[PBE] hcp Hf (P63/mmc) (remark: without LO-TO splitting): ω_max(Γ) = 96 cm⁻¹
[optB88-vdW] cubic indium monobromide (Pm3̄m) (remark: without LO-TO splitting): ω_max(Γ) = 31 cm⁻¹
[PBE] molybdenum(IV) telluride, nanosheet (remark: without LO-TO splitting): ω_max(Γ) = 278 cm⁻¹
[PET-OMAD-S+D3(BJ) (machine-learned potential)] rhombohedral ordered In₀.₅Ga₀.₅S (R3m) (remark: without LO-TO splitting): ω_max(Γ) = 333 cm⁻¹